DFT results

zinc-blende GaAs (space group F-43m), W on Ga's site, charge +1, spin 1, about Td symmetry, nucleus: As with 1 W at 2.46 Å and 3 Ga at 2.49 Å, 2.46 Å from the atom with the most spin, mean of 4 alike
functional: PBEsol on HSE06 geometries
eQV_zz/h at the ⁷⁵As nucleus: -53.6 MHz
net spin within the atom's Voronoi cell: 0.021 electrons